Calculated properties

[r2SCAN+rVV10] Sr3C6Se2Cl2 [P-3m1]: net spin moment = 0.00 Bohr magnetons per atom
[r²SCAN] InFeMgS4 [Imma]: net spin moment = 0.00 Bohr magnetons per atom
[r²SCAN] Rh4LaB4 [P4_2/n]: net spin moment = 0.00 Bohr magnetons per atom
[r²SCAN] K2GeO2S [C2/m]: net spin moment = 0.00 Bohr magnetons per atom
[r²SCAN] ZrU4N5 [I4/m] (remark: the magnetic order is undecided): net spin moment = 0.00 Bohr magnetons per atom
[r2SCAN+rVV10] RuOF2 [C2/m]: net spin moment = 0.04 Bohr magnetons per atom
[r2SCAN+U] V2Cr2O7 [P-1]: net spin moment = 0.73 Bohr magnetons per atom
[r2SCAN+D4] Bi6O13 [Imm2]: net spin moment = 0.00 Bohr magnetons per atom
[r2SCAN+rVV10] CrMn2NaO6 [P6_3/m] (remark: the magnetic order is undecided): net spin moment = 0.00 Bohr magnetons per atom
[GGA-PBE] tetragonal Fe2As [P4/nmm]: net spin moment = 0.00 Bohr magnetons per atom
[GGA-PBE] CaS2O7 [P2_1]: net spin moment = 0.00 Bohr magnetons per atom
[r²SCAN] RuNaO3 [Pnma]: net spin moment = 0.00 Bohr magnetons per atom
[r²SCAN] ZnPtC6N6 [Fm-3m]: net spin moment = 0.00 Bohr magnetons per atom
[r²SCAN] CuF4 [Cmce]: net spin moment = 0.00 Bohr magnetons per atom
[r²SCAN] RhNbB [Pnma]: net spin moment = 0.00 Bohr magnetons per atom
[r²SCAN] CrTiGeC [P6_3mc]: net spin moment = 0.00 Bohr magnetons per atom